First-principles data

At the DFT-PBEsol level, chromium hopping between interstitial positions in zinc-blende InP (F-43m) (path: the lowest for long-range travel, charge +1) (remark: the same calculation in r2SCAN missed its lab check) shows a ΔVm (> 0 if the migration barrier rises under compression) of -0.5 Å3, a lowest slope of migration energy vs. tensile biaxial strain in the (001) plane among hop orientations of -4 meV/%, a biaxial strain sensitivity of the activation energy for migration, (001) plane, tension positive, signed maximum over orientations of 14 meV/%, a min. dE_m/dε over orientations (uniaxial stress ∥ [110], tensile ε > 0) of -4 meV/% and a maximum strain derivative of the migration barrier over orientations, uniaxial stress along [110] (tensile strain positive) of 18 meV/%.
At the DFT-r2SCAN level, Ga migration by the vacancy mechanism in wurtzite BeO (P63mc) (path: the lowest for long-range travel within one plane, on Be's site, paired with a vacancy of Be, charge -1) (remark: a rival form or path lies close; not checked against measurements) shows a ΔVm (> 0 if the migration barrier rises under compression) of 2.6 Å3, a strain derivative of the migration barrier for biaxial strain in the (001) plane (tensile positive) of 16 meV/%, a min. dE_m/dε over orientations (uniaxial stress ∥ [100], tensile ε > 0) of 0 meV/% and a maximum strain derivative of the migration barrier over orientations, uniaxial stress along [100] (tensile strain positive) of 15 meV/%.